the gas-phase reaction GaCl2(NHiPr) → GaHCl2 + HN=CMe2 | transition-state theory on ωB97M-V//PBE0-D3(BJ) (remark: not checked against measurements) | log10 of the high-pressure rate constant in s⁻¹ (200 °C) -3.5 | log10 of the high-pressure rate constant in s⁻¹ (300 °C) -0.6 | log10 of the high-pressure rate constant in s⁻¹ (400 °C) 1.5
gas-phase reaction SiH2Cl2 → SiCl2 + H2 | transition-state theory on ωB97M-V//PBE0-D3(BJ) (remark: not checked against measurements) | log10 of the high-pressure rate constant in s⁻¹ (200 °C) -20.5 | log10 of the high-pressure rate constant in s⁻¹ (300 °C) -14.5 | log10 of the high-pressure rate constant in s⁻¹ (400 °C) -10.3
gas-phase reaction Ca(OiPr)2 → Ca(OH)(OiPr) + propene | transition-state theory on ωB97M-V//PBE0-D3(BJ) (remark: not checked against measurements) | log10 of the high-pressure rate constant in s⁻¹ (200 °C) -16.2 | log10 of the high-pressure rate constant in s⁻¹ (300 °C) -11.0 | log10 of the high-pressure rate constant in s⁻¹ (400 °C) -7.4
gas-phase reaction Li(OiPr) → Li(OH) + propene | transition-state theory on ωB97M(2)//PBE0-D3(BJ) (remark: not checked against measurements) | log10 of the high-pressure rate constant in s⁻¹ (200 °C) -14.0 | log10 of the high-pressure rate constant in s⁻¹ (300 °C) -9.2 | log10 of the high-pressure rate constant in s⁻¹ (400 °C) -5.8
gas-phase reaction Ge(NHMe)4 → GeH(NHMe)3 + HN=CH2 | transition-state theory on ωB97M-V//PBE0-D3(BJ) (remark: not checked against measurements) | log10 of the high-pressure rate constant in s⁻¹ (200 °C) -21.5 | log10 of the high-pressure rate constant in s⁻¹ (300 °C) -15.5 | log10 of the high-pressure rate constant in s⁻¹ (400 °C) -11.3
gas-phase reaction BCl2(NEt2) → BCl2(NHEt) + C2H4 | transition-state theory on r2SCAN-D4//PBE0-D3(BJ) (remark: not checked against measurements) | log10 of the high-pressure rate constant in s⁻¹ (200 °C) -21.2 | log10 of the high-pressure rate constant in s⁻¹ (300 °C) -14.9 | log10 of the high-pressure rate constant in s⁻¹ (400 °C) -10.6
gas-phase reaction GeH3(hmds) → GeH2 + SiMe3(NHSiMe3), hmds: bis(trimethylsilyl)amido | transition-state theory on PBE0-D3(BJ) (remark: not checked against measurements) | log10 of the high-pressure rate constant in s⁻¹ (200 °C) -10.9 | log10 of the high-pressure rate constant in s⁻¹ (300 °C) -6.7 | log10 of the high-pressure rate constant in s⁻¹ (400 °C) -3.7
gas-phase reaction SiEtF3 → SiHF3 + C2H4 | transition-state theory on r2SCAN-D4//PBE0-D3(BJ) (remark: not checked against measurements) | log10 of the high-pressure rate constant in s⁻¹ (200 °C) -25.1 | log10 of the high-pressure rate constant in s⁻¹ (300 °C) -18.4 | log10 of the high-pressure rate constant in s⁻¹ (400 °C) -13.8
gas-phase reaction Y(iPr)3 → YH(iPr)2 + propene | transition-state theory on PBE0-D3(BJ) (remark: not checked against measurements; the saddle lies below the separated products) | log10 of the high-pressure rate constant in s⁻¹ (200 °C) 5.7 | log10 of the high-pressure rate constant in s⁻¹ (300 °C) 7.0 | log10 of the high-pressure rate constant in s⁻¹ (400 °C) 7.8
gas-phase reaction Zr(NHMe)4 → ZrH(NHMe)3 + HN=CH2 | transition-state theory on r2SCAN-D4//ωB97M-V (remark: not checked against measurements; the saddle lies below the separated products) | log10 of the high-pressure rate constant in s⁻¹ (200 °C) -5.7 | log10 of the high-pressure rate constant in s⁻¹ (300 °C) -2.5 | log10 of the high-pressure rate constant in s⁻¹ (400 °C) -0.2
gas-phase reaction Pb(OiPr)2 → PbH(OiPr) + Me2CO | transition-state theory on CCSD(T)//PBE0-D3(BJ) (remark: not checked against measurements; the saddle lies below the separated products) | log10 of the high-pressure rate constant in s⁻¹ (200 °C) 1.5 | log10 of the high-pressure rate constant in s⁻¹ (300 °C) 3.6 | log10 of the high-pressure rate constant in s⁻¹ (400 °C) 5.1
the gas-phase reaction AlMe2(NiPr2) → AlHMe2 + iPrN=CMe2 | transition-state theory on ωB97M(2)//PBE0-D3(BJ) (remark: not checked against measurements; the saddle lies below the separated products) | log10 of the high-pressure rate constant in s⁻¹ (200 °C) -2.0 | log10 of the high-pressure rate constant in s⁻¹ (300 °C) 0.7 | log10 of the high-pressure rate constant in s⁻¹ (400 °C) 2.6
gas-phase reaction Al(nBu)Cl2 → AlHCl2 + C4H8, C4H8: 1-butene | transition-state theory on r2SCAN-D4//PBE0-D3(BJ) (remark: not checked against measurements; the saddle lies below the separated products) | log10 of the high-pressure rate constant in s⁻¹ (200 °C) -0.6 | log10 of the high-pressure rate constant in s⁻¹ (300 °C) 1.8 | log10 of the high-pressure rate constant in s⁻¹ (400 °C) 3.5
gas-phase reaction Cd(NEtMe)2 → Cd(NHMe)(NEtMe) + C2H4 | transition-state theory on ωB97M(2)//PBE0-D3(BJ) (remark: not checked against measurements; a lower saddle may have been missed) | log10 of the high-pressure rate constant in s⁻¹ (200 °C) -14.9 | log10 of the high-pressure rate constant in s⁻¹ (300 °C) -9.9 | log10 of the high-pressure rate constant in s⁻¹ (400 °C) -6.4
gas-phase reaction Te(OMe)2 → TeH(OMe) + HCHO | transition-state theory on r2SCAN-D4//PBE0-D3(BJ) (remark: not checked against measurements) | log10 of the high-pressure rate constant in s⁻¹ (200 °C) -4.8 | log10 of the high-pressure rate constant in s⁻¹ (300 °C) -1.6 | log10 of the high-pressure rate constant in s⁻¹ (400 °C) 0.6
gas-phase reaction SbH2(SMe) → SbH + MeSH | transition-state theory on CCSD(T)//PBE0-D3(BJ) (remark: not checked against measurements; the products need a change of spin) | log10 of the high-pressure rate constant in s⁻¹ (200 °C) -3.7 | log10 of the high-pressure rate constant in s⁻¹ (300 °C) -0.7 | log10 of the high-pressure rate constant in s⁻¹ (400 °C) 1.4